Q: What does r²SCAN give for monoclinic Pt5Fe2 [No. 15]?
A: The calculated density is 17.59 g/cc, the ΔE vs. competing phases is 66 meV atom⁻¹, the cohesive energy is 5.63 eV per atom and the DOS at the Fermi level is 0.68 per eV per atom.

Task: estimate the r²SCAN result for monoclinic Al3Ga6InMg5Te20 [No. 5].
Answer: calculated density 4.71 g/cc, ΔE vs. competing phases 1 meV atom⁻¹ and cohesive energy 3.04 eV per atom

Task: estimate the r2SCAN+D4 result for triclinic Mo4S35 [No. 2].
Answer: calculated density 2.91 g/cc and ΔE vs. competing phases 39 meV atom⁻¹

Task: estimate the r²SCAN result for Sc6Fe2Al [Immm].
Answer: calculated density 3.70 g/cc, ΔE vs. competing phases 54 meV atom⁻¹, cohesive energy 4.25 eV per atom and DOS at the Fermi level 0.77 per eV per atom

Q: What does r²SCAN give for rhombohedral Al7Fe6 [No. 166]?
A: The calculated density is 5.07 g/cc, the ΔE vs. competing phases is 31 meV atom⁻¹, the cohesive energy is 4.30 eV per atom and the DOS at the Fermi level is 0.30 per eV per atom.

Task: estimate the r2SCAN+U+rVV10 result for triclinic Cu3Ge4O12H2 [No. 2].
Answer: calculated density 4.74 g/cc and ΔE vs. competing phases 59 meV atom⁻¹

Q: What does r2SCAN+D4 give for monoclinic Ag7C32AsN24 [No. 8] (treated as non-magnetic)?
A: The calculated density is 2.65 g/cc.

Task: estimate the r²SCAN result for monoclinic strontium thioaluminate (SrAl2S4) [No. 15].
Answer: calculated density 2.52 g/cc, ΔE vs. competing phases 53 meV atom⁻¹ and cohesive energy 4.61 eV per atom

Task: estimate the r²SCAN result for hexagonal silicon mononitride (SiN) [No. 194].
Answer: calculated density 2.91 g/cc, ΔE vs. competing phases 303 meV atom⁻¹ and cohesive energy 5.55 eV per atom
In experiments on SiN (phase not stated), the density is 3.17 g/cm³ (silicocyanogen, (Si2N2)x).

Q: What does r²SCAN give for La9C48O8 [P-3m1]?
A: The calculated density is 4.07 g/cc, the ΔE vs. competing phases is 29 meV atom⁻¹, the cohesive energy is 7.31 eV per atom and the DOS at the Fermi level is 0.31 per eV per atom.

Task: estimate the r²SCAN result for orthorhombic MgLa2TeSe3 [No. 62].
Answer: calculated density 4.75 g/cc, ΔE vs. competing phases 87 meV atom⁻¹ and cohesive energy 4.68 eV per atom

Q: What does r²SCAN give for orthorhombic VTi2CaSb4 [No. 69]?
A: The calculated density is 6.36 g/cc, the ΔE vs. competing phases is 11 meV atom⁻¹, the cohesive energy is 3.92 eV per atom and the DOS at the Fermi level is 0.34 per eV per atom.

Q: What does LDA give for monoclinic Zn4Au3Pt5 [No. 10]?
A: The calculated density is 17.40 g/cc and the DOS at the Fermi level is 0.27 per eV per atom.

Task: estimate the r²SCAN result for monoclinic NiLa2CaO6 [No. 14].
Answer: calculated density 6.16 g/cc, ΔE vs. competing phases 18 meV atom⁻¹ and cohesive energy 5.96 eV per atom

Task: estimate the GGA-PBEsol result for orthorhombic Y2Ba3O6 [No. 64].
Answer: calculated density 5.68 g/cc and ΔE vs. competing phases 43 meV atom⁻¹

Task: estimate the r²SCAN result for hexagonal Al3Pd2Y [No. 191].
Answer: calculated density 6.08 g/cc, ΔE vs. competing phases -36 meV atom⁻¹, cohesive energy 4.76 eV per atom and DOS at the Fermi level 0.37 per eV per atom

Task: estimate the r²SCAN result for tetragonal Ir4LaCsGe2Si2 [No. 99].
Answer: calculated density 9.58 g/cc, ΔE vs. competing phases 74 meV atom⁻¹, cohesive energy 5.72 eV per atom and DOS at the Fermi level 0.39 per eV per atom

Q: What does r²SCAN give for bixbyite indium oxide (treated as non-magnetic)?
A: The calculated density is 7.04 g/cc and the cohesive energy is 4.51 eV per atom.
In experiments on In2O3 (Ia-3), the cohesive energy is 4.46 eV per atom (heats of formation). In experiments on In2O3 (bcc, Ia-3), the density is 7.18 g/cm³.

Q: What does r2SCAN+U give for monoclinic MoAlLa2O6 [No. 14]?
A: The calculated density is 6.75 g/cc and the ΔE vs. competing phases is 28 meV atom⁻¹.

Q: What does r2SCAN+D4 give for zeta-vanadium pentoxide?
A: The calculated density is 3.51 g/cc.
Experiment gives V2O5 (Pmmn) a density of 3.35 g/cm³ (298 K).

Task: estimate the r²SCAN result for CaCo2Si2 [I4/mmm] (no spin).
Answer: calculated density 4.81 g/cc, cohesive energy 4.72 eV per atom and DOS at the Fermi level 0.323 per eV per atom

Task: estimate the r²SCAN result for Ba2Ca3Si2N6 [C2/m].
Answer: calculated density 4.09 g/cc, ΔE vs. competing phases 87 meV atom⁻¹ and cohesive energy 4.90 eV per atom

Q: What does r²SCAN give for orthorhombic In2Si5N8 [No. 31]?
A: The calculated density is 4.36 g/cc, the ΔE vs. competing phases is 159 meV atom⁻¹ and the cohesive energy is 5.29 eV per atom.

Q: What does r²SCAN give for tetragonal Cu3Ba2O6 [No. 94]?
A: The calculated density is 5.51 g/cc, the ΔE vs. competing phases is 33 meV atom⁻¹ and the cohesive energy is 4.56 eV per atom.

Q: What does r²SCAN give for tetragonal AlRu4TiScSi [No. 123]?
A: The calculated density is 8.22 g/cc, the ΔE vs. competing phases is 33 meV atom⁻¹, the cohesive energy is 6.03 eV per atom and the DOS at the Fermi level is 0.81 per eV per atom.

Task: estimate the r²SCAN result for rhombohedral Al10Zn6B [No. 160].
Answer: calculated density 4.37 g/cc, ΔE vs. competing phases 93 meV atom⁻¹, cohesive energy 2.91 eV per atom and DOS at the Fermi level 0.28 per eV per atom

Q: What does r²SCAN give for Ru5Al8 [I4/mmm]?
A: The calculated density is 6.79 g/cc, the ΔE vs. competing phases is 2 meV atom⁻¹, the cohesive energy is 5.40 eV per atom and the DOS at the Fermi level is 0.19 per eV per atom.

Task: estimate the r²SCAN result for trigonal Au2Hf2N [No. 164].
Answer: calculated density 15.46 g/cc, ΔE vs. competing phases 157 meV atom⁻¹, cohesive energy 5.87 eV per atom and DOS at the Fermi level 0.69 per eV per atom

Q: What does r2SCAN+U+rVV10 give for tetragonal WCu4O5 [No. 129]?
A: The calculated density is 6.05 g/cc and the ΔE vs. competing phases is 158 meV atom⁻¹.

Task: estimate the r²SCAN result for cubic Gd3CaN4 [No. 221].
Answer: calculated density 7.76 g/cc, ΔE vs. competing phases 72 meV atom⁻¹, cohesive energy 5.64 eV per atom and DOS at the Fermi level 0.32 per eV per atom

Q: What does r²SCAN give for tetragonal strontium fluoroberyllate (SrBeF4) [No. 88]?
A: The calculated density is 3.90 g/cc, the ΔE vs. competing phases is 17 meV atom⁻¹ and the cohesive energy is 5.43 eV per atom.

Task: estimate the r²SCAN result for tetragonal WNb20O53 [No. 83].
Answer: calculated density 4.20 g/cc, ΔE vs. competing phases 89 meV atom⁻¹ and cohesive energy 6.65 eV per atom